Computed values

We ran r2SCAN with a full core hole on an O atom (neighbours Zn at 1.96 Å (which has 5 O), Zn at 2.05 Å (4 O), In at 2.16 Å (6 O), In at 2.24 Å (5 O)) in a-InGaZnO (In:Ga:Zn = 5:1:6) (undefected host, quenched structure no. 1, broadening width 1 eV, energies corrected to reproduce the experimental peak in ZnO) (remark: such values missed their lab check; a learned potential made the glass) and found that its rising-edge energy at 0.25 Mb in the O K-edge absorption spectrum is 531.47 eV, its O K-edge XAS centroid (528–548 eV) is 538.53 eV, its X-ray absorption peak energy E_p (O K edge, 1st of 3 peaks) is 534.0 eV, its absorption peak position E_peak at the O K edge (peak 2 of 3) is 538.4 eV and its photon energy at the 3rd of 3 O K-edge absorption maxima is 545.9 eV.

We ran scalar-relativistic r2SCAN on an isolated neutral O–As atom pair (lowest state found, a positive value means As is the positive end of the dipole) and found that its dipole moment at a separation of 0.45 Å is -0.59 D, its dipole moment at a separation of 0.5 Å is 0.35 D, its dipole moment at a separation of 0.6 Å is -4.26 D, its dipole moment at a separation of 0.7 Å is -3.33 D, its dipole moment at a separation of 0.8 Å is -1.97 D and its dipole moment at a separation of 0.9 Å is -1.20 D.

We ran r2SCAN on HSE06 geometries on a Si_Sn center in rutile SnO2 [P4_2/mnm, no. 136] (charge +1, spin 1/2, about C2v symmetry, nucleus: Si with 5 O at 1.74 to 1.82 Å, part of the defect, 2.13 Å from the atom with the most spin) and found that its Voronoi spin population of the atom is -0.011 electrons.

We ran HSE06-D3(BJ)//r2SCAN+rVV10 on the reaction GeH3(g) + H* → GeH4(g) (abstraction by a radical) at a surface Ge atom on H-covered Ge(111) (1.25 nm² cell) (remark: r2SCAN+rVV10 missed its lab check on barriers) and found that its activation barrier relative to the adsorbed state is 0.22 eV, its E_TS relative to separated reactants is -0.05 eV, its energy barrier of the reverse surface reaction, from adsorbed products is 0.77 eV and its energetic span of the reaction path, desorption included (largest rise from any state to a later one) is 0.23 eV.

We ran PBEsol + Landauer transport on the asymmetric 48.9° grain boundary (1 -4 0)/(-10 -2 7) (Σ51) in L12 Al3Li (remark: the same calculation in r2SCAN missed its lab check on pure metals' clean boundaries; a form of nearly equal energy has another resistance) and found that its resistance–area product (RA) is 0.851 fΩ m², its average probability that an electron coming from the (1 -4 0) grain is reflected is 44.3 %, its average probability that an electron coming from the (-10 -2 7) grain is reflected is 44.8 % and its Landauer conductance divided by cross-sectional area is 0.5236 ×10¹⁵ S/m².

We ran rev-vdW-DF2 on MoO2Br2 adsorbed on Mo(111) (remark: this method missed its lab check on binding energies) and found that its free energy of adsorption with harmonic vibrational contributions at 200 °C and 10 Pa is -5.01 eV, its free energy of adsorption with harmonic vibrational contributions at 300 °C and 10 Pa is -4.72 eV and its free energy of adsorption with harmonic vibrational contributions at 400 °C and 10 Pa is -4.43 eV.

We ran r2SCAN with spin–orbit coupling on Cu2LiGe [Fm-3m, no. 225] (structure optimized with r2SCAN) and found that its ρ₀λ figure of merit in the constant-mean-free-path approximation is 9.36 ×10⁻¹⁶ Ω m².

When the nearest metal to an H on metal at interstitial H (charge -1) in a-Ga-Zn-O (cation ratio Ga:Zn = 1:2) is calculated with HSE06 on r2SCAN geometries (remark: such values missed their lab check; a learned potential made the glass; some sites include a lasting rearrangement of the glass; most sites probably have a lower form), the ⁶⁷Zn QCC magnitude (C_Q), avg. of 6 sites where the metal is Zn is 22.2 MHz, the smallest absolute ⁶⁷Zn quadrupole coupling constant C_Q among 6 sites occupied by Zn is 17.2 MHz, the maximum magnitude of the ⁶⁷Zn quadrupolar coupling constant C_Q over 6 sites where that atom is Zn is 26.5 MHz and the site-to-site variation in the absolute ⁶⁷Zn quadrupole coupling constant C_Q (1σ, 6 zinc sites) is 4.0 MHz.

When the gas-phase reaction Hf(CH3O)(MeCp)2(CH3) + Si(OH)(NH2)3 → Hf(OSi(NH2)3)(CH3O)(MeCp)2 + CH4 (second reactant: a molecular model of a silanol on nitride; surface modeled: silicon nitride) is calculated with transition-state theory with Eckart tunneling on ωB97M-V//ωB97X-D3(BJ) (remark: not checked against measurements), the log10 rate constant (cm3 molecule-1 s-1, 100 °C, high-P limit) is -21.1, the log10 rate constant (cm3 molecule-1 s-1, 200 °C, high-P limit) is -20.4, the log10 rate constant (cm3 molecule-1 s-1, 300 °C, high-P limit) is -19.9 and the log10 rate constant (cm3 molecule-1 s-1, 400 °C, high-P limit) is -19.5.

When Al vacancy in Al2Ti [Cmmm] (with the a axis shorter than b) is calculated with RPBE + transition-state theory with r2SCAN vibrations (remark: the same calculation in r2SCAN missed its lab check on diffusion in compounds), the lg D of the migrating defect in the [001] direction (c axis), D in cm² s⁻¹, 300 °C is -10.5.

We ran RPBE ΔSCF on r2SCAN+rVV10 geometries on a surface Rh atom (bonded to 9 Rh, and to Si of the adsorbate; 0.1 Å above the adsorbate-free surface's top heavy atom; one of 3 alike) beside reacted SiI4 (split into ISi (on Rh) and 3 × I (on Rh)) on clean Rh(111) (θ = 1.01 nm⁻²) (remark: its lab check passed, but had no case like this; other products may be lower) and found that its binding energy of the Rh 3d5/2 photoemission line (zero at the Fermi level, calibrated using one measured line) is 306.89 eV and its binding energy offset of the rhodium 3d5/2 photoemission peak from the substrate's own peak is -0.33 eV.

We ran RPBE on rescaled PBEsol geometries on the surface step with line direction [1-10] on the (110) plane of MoSi2 (C11b structure, unreconstructed, one layer high, from the vicinal (1 1 -1) surface with terraces 7.8 Å wide, third lowest-energy edge termination in PBEsol at midway chemical potentials, whose least coordinated atom is Mo with 5 neighbours, with 1 fewer Si atom per period than the crystal and its terraces would have) (remark: the same calculation in r2SCAN+rVV10 missed its lab check) and found that its ledge energy per edge period with μ at the mean of its pure-element bounds is 1174 meV, its E_step per unit length (μ midway between the pure-element limits) is 257.1 meV/Å, its step formation energy per period in the Mo-rich limit (μ_Mo of pure Mo) is 825 meV and its step formation energy per period in the Si-rich limit (μ_Si of pure Si) is 1523 meV.

When O interstitial in amorphous In-Ga-Zn-O (In:Ga:Zn = 3:2:1) (charge 0, as a peroxide ion, with O bonded to In at 2.12 Å, In at 2.18 Å, and O bonded to In at 2.19 Å, In at 2.25 Å) is calculated with r²SCAN (remark: a learned potential made the glass), the oxygen–oxygen bond length is 1.470 Å, the maximum harmonic wavenumber ν̃_max of the defect atoms, host held fixed is 902 cm⁻¹ and the average Bader charge of those O atoms is -0.70 e.

When an As_i center in polar orthorhombic HfO2 [Pca2_1, no. 29] is calculated with DD-RSH-CAM (remark: a lower state may be missing; the guest may have taken a host atom's site; this method missed its lab check), the E(-1/-3) - E_VBM is 4.74 eV and the E_CBM - E(-1/-3) is 2.37 eV.

We ran PBE0-D3(BJ)//ωB97X-D3(BJ) on the gas-phase dissociative electron attachment e⁻ + Mo(iPrCp)H → MoH⁻ + iPrCp (remark: not checked against measurements; a ground state's spin is unsure) and found that its thermochemical reaction threshold ΔE(0 K) is 2.58 eV.

When surface decomposition of SiCl2I2* to SiClI2* + Cl* on the Si termination of NiSi2(111) is calculated with RPBE//rev-vdW-DF2 (remark: not checked against measurements), the ΔE_rxn (species adsorbed separately) is -0.98 eV.

We ran CCSD(T)//ωB97X-D3(BJ) on the gas-phase ligand exchange Al(CH3CH(CH3)O)(CH3)2 + AlH3 → AlH(CH3)2 + AlH2(CH3CH(CH3)O) (remark: not checked against measurements) and found that its reaction enthalpy ΔH_r (298 K) is 3.6 kJ mol⁻¹.

We ran HSE06 on r2SCAN+rVV10 geometries on a free-standing (-101) film of 8 cation layers cut from monoclinic (P21/c) Hf0.5Zr0.5O2 (Hf and Zr in alternate planes, with 1 × (3 O replaced by 2 N) on each face per 35 Å² cell) (remark: not checked against measurements; the k-mesh can miss a band edge) and found that its ionization energy averaged over both surfaces is 6.97 eV, its mean electron affinity of the two faces is 2.12 eV and its calculated band gap (counting any surface states) is 4.86 eV.

We ran rev-vdW-DF2 on C2H5* dissociation to CH3* + CH2* on NbSi2(10-12)-Si (remark: not checked against measurements) and found that its ΔE_rxn (species adsorbed separately) is -0.17 eV.

We ran ωB97M-V/SMD//B3LYP-D4 with no outer waters on [YF6]³⁻(aq) (octahedral, S = 0) and found that its energy of the highest occupied molecular orbital is -10.999 eV, its LUMO eigenvalue (state may have diffuse character) is 0.958 eV, its Gibbs energy of solvation in a continuum solvent is -1793.3 kJ mol⁻¹ and its μ about the COM is 0.02 D.

When the reaction Ru(tmm)(CO)3 → Ru(tmm)(CO)2* + CO (Ru(tmm)(CO)3 = tricarbonyl(trimethylenemethane)ruthenium) at a full inhibitor layer of (dimethylamino)trimethylsilane (bound by SiMe3(NMe2) + H* → SiC3H9* + C2H7N; 2.7 per nm²), less one molecule per cell, on amorphous MoO3 with an OH density of 4.1 nm⁻², as a model of native Mo oxide (surface cell area 1.46 nm²) is calculated with r2SCAN+rVV10 (remark: not checked against measurements; one patch of a glass that a learned potential made), the final-state energy with products adsorbed, relative to reactants at infinite separation is 0.47 eV and the net reaction energy with reactants and products at infinite separation is 0.63 eV.

When the reaction HfCp2Cl2 → Hf(C5H5)2Cl* + Cl* (HfCp2Cl2 = dichlorobis(cyclopentadienyl)hafnium) at a full inhibitor layer of aniline (bound by aniline → C6H6N* + ½ H2; 5.4 per nm²), less one molecule per cell, on clean Cu(111) (1.48 nm² supercell, gas pressure 10 Pa) is calculated with transition-state theory on rev-vdW-DF2//r2SCAN+rVV10 (remark: not checked against measurements; a product has no bond to the surface, and might desorb; a surface atom is drawn up, over an unknown barrier; from a constrained structure, not a true saddle; the product can fall back, so it assumes a further step that takes 1 s; with estimated vibrations), the log10 of the net rate per site in s⁻¹ at 150 °C, ignoring competing reactions is -34.0, the log10 of the net rate per site in s⁻¹ at 250 °C, ignoring competing reactions is -30.0 and the log10 of the net rate per site in s⁻¹ at 350 °C, ignoring competing reactions is -27.3.

We ran GGA-PBEsol on Mg substituting for Cu at the (211) twin boundary in θ-CuAl2 (one solute atom per 0.74 nm²) (remark: not checked against measurements; a lower, rearranged form isn't counted) and found that its Δ(2γ_int) per solute atom in the Rice-Wang model, solute at its most stable site on either fracture surface (negative = embrittling) is -0.87 eV.

We ran HSE06 on r2SCAN geometries on a Zn atom (bonded to 4 O; 3.30 Å from the defect) at an O vacancy holding two H (charge 0; as two H on metals; the missing O was bonded to 1 In, 1 Ga and 2 Zn; nearest metals In at 1.9 Å, Ga at 2.0 Å, Zn at 2.1 Å, Zn at 2.2 Å and Zn at 3.6 Å) in amorphous In-Ga-Zn oxide (In:Ga:Zn = 2:1:1) (remark: such values missed their lab check; a learned potential made the glass) and found that its ⁶⁷Zn quadrupole coupling constant (C_Q) is 18.1 MHz.